DFT results

| Compound | Space group | Case | Functional | Remark | Result |
|---|---|---|---|---|---|
| YRuRh2C | P4/mmm | - | HSE06 | doubtful: the average over energy may be far from the value at the Fermi level itself, and can even change the other way | DOS near E_F (about ±0.4 eV) 0.436 states/eV per atom |
| Ta3ZnC2 | P6_3/mmc | N_C, 1 out of 16 | r2SCAN+SOC | - | DOS near E_F (about ±0.4 eV) 0.387 states/eV per atom |
| CoNi7 | P-6m2 | C_i⁰, 24-atom host supercell | HSE06 | doubtful: the cells may be in different spin or electronic states, so their differences needn't come from the stated change | DOS near E_F (about ±0.4 eV) 0.308 states/eV per atom; electron spin polarization in an energy window around E_F -15.87 %; net magnetic moment of the simulation cell (spin only) 21.23 μB; maximum atom-resolved spin moment 2.224 μB |
| Sc2NiIn8 | P4/mmm | B_i⁰, 33-atom host supercell | HISS | - | DOS near E_F (about ±0.4 eV) 0.308 states/eV per atom |
| Sr3Mg2In9 | C2/m | Ge_In (8-fold site), 1 out of 18 | rev-vdW-DF2 | - | DOS near E_F (about ±0.4 eV) 0.388 states/eV per atom |
| Mn2CrGeS6 | R3 | Ge_i⁰, 30-atom host supercell | PBEsol | - | DOS near E_F (about ±0.4 eV) 0.581 states/eV per atom; electron spin polarization in an energy window around E_F -46.07 %; net magnetic moment of the simulation cell (spin only) 16.29 μB; maximum atom-resolved spin moment 2.394 μB |
| Sc2BiTe | R-3m | Va_Bi⁰, 28-atom host supercell | HSE06 | - | DOS near E_F (about ±0.4 eV) 0.469 states/eV per atom |
| Ta2WMo2Si3 | C2/c | Hf_Ta, 1 out of 8 | r2SCAN+SOC | - | DOS near E_F (about ±0.4 eV) 0.470 states/eV per atom |
| hexagonal MnCoGe | P6_3/mmc | Ga_Ge, 1 out of 12 | HSE12s | doubtful: the cells may be in different spin or electronic states, so their differences needn't come from the stated change | DOS near E_F (about ±0.4 eV) 0.288 states/eV per atom; electron spin polarization in an energy window around E_F -10.12 %; net magnetic moment of the simulation cell (spin only) 61.78 μB; maximum atom-resolved spin moment 4.085 μB |
| TaMoS3Se | P3m1 | Sb_Se (next to 3 Ta), 1 out of 6 | HISS | - | DOS near E_F (about ±0.4 eV) 0.261 states/eV per atom |
| Ta5WCN5 | Pm | - | BEEF-vdW | - | DOS near E_F (about ±0.4 eV) 0.160 states/eV per atom |
| AgCo4MnSe8 | F-43m | - | r2SCAN-L | - | DOS near E_F (about ±0.4 eV) 0.344 states/eV per atom; electron spin polarization in an energy window around E_F 39.37 %; maximum atom-resolved spin moment 3.928 μB |
| YPt2Cu2 | I4/mmm | Cu_i⁰, 25-atom host supercell | PBEsol | - | DOS near E_F (about ±0.4 eV) 0.387 states/eV per atom |
| V4AlC2P | P-6m2 | B substituting for C, 1 in 8 | r²SCAN | - | DOS near E_F (about ±0.4 eV) 0.458 states/eV per atom |
| Ti5Nb2Au | I4/mmm | - | PBEsol | - | DOS near E_F (about ±0.4 eV) 1.491 states/eV per atom |
| BaAu3Si | P21/m | Sn substituting for Si, 1 in 6 | rev-vdW-DF2 | - | DOS near E_F (about ±0.4 eV) 0.364 states/eV per atom |
| Be17Ta2 | R-3m | Va_Ta⁰, 38-atom host supercell | WC | - | DOS near E_F (about ±0.4 eV) 0.180 states/eV per atom |
| Zr4AlGe7 | C2 | Va_Ge⁰ (site 1 of 5), 48-atom host supercell | GAM | - | DOS near E_F (about ±0.4 eV) 0.299 states/eV per atom |
| WTi2Si2C5 | R3m | - | PBEsol | - | DOS near E_F (about ±0.4 eV) 0.277 states/eV per atom |
| PdZn7 | Fm-3m | O_i⁰, 32-atom host supercell | r2SCAN+rVV10 | - | DOS near E_F (about ±0.4 eV) 0.225 states/eV per atom |
| Hf4AuGeN2 | P-6m2 | Va_Ge⁰, 32-atom host supercell | PBEsol | - | DOS near E_F (about ±0.4 eV) 0.446 states/eV per atom |
| NbRu3Ge2 | P4/mmm | neutral Ru vacancy (13-fold site), 24-atom cell | r²SCAN | - | DOS near E_F (about ±0.4 eV) 0.603 states/eV per atom |
| Mo3S3Br | R-3 | Va_Mo⁰, 28-atom host supercell | r2SCAN+D3(BJ) | - | DOS near E_F (about ±0.4 eV) 0.416 states/eV per atom |
| Ca2RhPt3Ga4 | P-4m2 | - | GAM | - | DOS near E_F (about ±0.4 eV) 0.407 states/eV per atom |
| Cu4Al3 | R-3 | Va_Al⁰, 28-atom host supercell | r²SCAN | - | DOS near E_F (about ±0.4 eV) 0.197 states/eV per atom |
| Mo2P3 | P-6m2 | neutral P interstitial, 35-atom cell | v2-sregTM | - | DOS near E_F (about ±0.4 eV) 0.352 states/eV per atom |
| Mn5Si3 | P6_3/mcm | Ga_Si, 1 out of 12 | r²SCAN | - | DOS near E_F (about ±0.4 eV) 0.424 states/eV per atom; electron spin polarization in an energy window around E_F -18.24 %; net magnetic moment of the simulation cell (spin only) 56.53 μB; maximum atom-resolved spin moment 3.386 μB |
| La2ScPt3Si4 | P-4m2 | Sc_Pt⁰ (4-fold site), 30-atom host supercell | PBEsol | - | DOS near E_F (about ±0.4 eV) 0.447 states/eV per atom |
| La4Pt3Pb | Pmm2 | - | PBEsol | - | DOS near E_F (about ±0.4 eV) 0.700 states/eV per atom |
| PdIn | C2/m | Pd_In⁰ (next to 5 In and 6 Pd), 30-atom host supercell | r²SCAN | - | DOS near E_F (about ±0.4 eV) 0.381 states/eV per atom |
| In2Ga13Al9N15P9 | P31m | short dopant–dopant distance | r²SCAN | - | DOS near E_F (about ±0.4 eV) 0.067 states/eV per atom |
| Nb5Ge | Cmmm | Va_Nb⁰ (site 2 of 3), 24-atom host supercell | HSE06 | - | DOS near E_F (about ±0.4 eV) 0.705 states/eV per atom |